Computed values

TiTaW$_4$ [Cmmm], Hf atom occupying a Ti lattice site, 1 in 6
functional: HSE06 hybrid DFT
density of states within about 0.4 eV of the Fermi level: 0.580 states/eV per atom

TaMo$_{15}$Ga$_8$C$_8$ [P3m1]
functional: HSE12s
density of states within about 0.4 eV of the Fermi level: 0.457 states/eV per atom

Hf2CoNi3Si4 [P-4m2], neutral Hf vacancy, 40-atom cell
functional: r2SCAN meta-GGA
density of states within about 0.4 eV of the Fermi level: 0.505 states/eV per atom
spin polarisation near the Fermi level: 3.89 %
net spin moment of the cell: 4.426 μB
largest spin moment on one atom: 0.918 μB

MnGa [R-3m], Ge substituting for Ga (site 1 of 3), 1 in 13
functional: r2SCAN meta-GGA
density of states within about 0.4 eV of the Fermi level: 0.541 states/eV per atom
spin polarisation near the Fermi level: -29.34 %
net spin moment of the cell: 36.12 μB
largest spin moment on one atom: 3.280 μB

tetragonal CaSi$_2$, Cd atom occupying a Ca lattice site, 1 in 18
functional: MS-PBEl
density of states within about 0.4 eV of the Fermi level: 0.285 states/eV per atom

Pd$_{13}$Sn$_2$ [P$\bar{1}$]
functional: DFT-LDA
density of states within about 0.4 eV of the Fermi level: 1.029 states/eV per atom

CsCl-type RuSi [Pm$\bar{3}$m], Cr atom occupying a Ru lattice site, 1 in 16
functional: TASK
remark: doubtful
density of states within about 0.4 eV of the Fermi level: 0.167 states/eV per atom

Nb$_2$C [Pnma], Pb atom occupying a Nb lattice site (site 2 of 2), 1 in 16
functional: vdW-DF3-opt1
density of states within about 0.4 eV of the Fermi level: 0.487 states/eV per atom

Ti$_3$Nb$_3$Co$_7$ [R3m]
functional: r2SCAN meta-GGA
remark: doubtful
density of states within about 0.4 eV of the Fermi level: 1.050 states/eV per atom
spin polarisation near the Fermi level: -17.37 %
largest spin moment on one atom: 1.785 μB

Ti$_3$TaSn$_2$ [P$\bar{3}$m1], neutral Sn-on-Ta antisite defect, 54-atom cell
functional: r²SCAN+D3(BJ)
density of states within about 0.4 eV of the Fermi level: 0.758 states/eV per atom

Nb$_3$In [Pm$\bar{3}$n], Sc atom occupying a Nb lattice site, 1 in 24
functional: r²SCAN+rVV10
density of states within about 0.4 eV of the Fermi level: 1.097 states/eV per atom

Sr$_2$InSn [Fm$\bar{3}$m]
functional: N12
density of states within about 0.4 eV of the Fermi level: 0.595 states/eV per atom

NbPt6Sn [P4/mmm]
functional: HSEsol
density of states within about 0.4 eV of the Fermi level: 0.438 states/eV per atom

Ru$_7$Ir$_3$ [P$\bar{6}$m2], Cu atom occupying a Ru lattice site (site 1 of 4), 4.76% Cu
functional: HSE12s
density of states within about 0.4 eV of the Fermi level: 0.691 states/eV per atom

HfZrTaSi$_6$ [P2]
functional: r2SCAN meta-GGA
density of states within about 0.4 eV of the Fermi level: 0.260 states/eV per atom

RhIn2S4 [Imma], Cl substituting for S (next to 3 In and 1 Rh), 1 in 16
functional: MS-PBEl
density of states within about 0.4 eV of the Fermi level: 0.223 states/eV per atom

Rh
functional: PBEsol+SOC
density of states within about 0.4 eV of the Fermi level: 1.393 states/eV per atom

WC-type RuB, Mg atom occupying a Ru lattice site, 1 in 18
functional: HSE06 hybrid DFT
density of states within about 0.4 eV of the Fermi level: 0.192 states/eV per atom

IrCo$_3$Ni [Cm]
functional: GAM
density of states within about 0.4 eV of the Fermi level: 1.221 states/eV per atom
spin polarisation near the Fermi level: -64.08 %
largest spin moment on one atom: 1.953 μB

BaCu4As2 [R-3m], S substituting for As, 1 in 8
functional: r2SCAN meta-GGA
density of states within about 0.4 eV of the Fermi level: 0.242 states/eV per atom

Pd$_{12}$Ag$_3$Cu [P4/mmm], neutral Pd vacancy (site 3 of 5), 32-atom cell
functional: BEEF-vdW
density of states within about 0.4 eV of the Fermi level: 0.997 states/eV per atom

CaFe$_4$Sb$_{12}$ skutterudite
functional: r2SCAN meta-GGA
density of states within about 0.4 eV of the Fermi level: 0.392 states/eV per atom
spin polarisation near the Fermi level: -80.80 %
largest spin moment on one atom: 0.878 μB

Ti$_2$TaNbC$_4$ [I4/mmm], Si atom occupying a C lattice site (next to 2 Nb, 2 Ta and 2 Ti), 1 in 16
functional: r²SCAN+rVV10+SOC
density of states within about 0.4 eV of the Fermi level: 0.298 states/eV per atom

Hf$_2$Si [I4/mcm], Al atom occupying a Si lattice site, 1 in 8
functional: r2SCAN meta-GGA
density of states within about 0.4 eV of the Fermi level: 0.464 states/eV per atom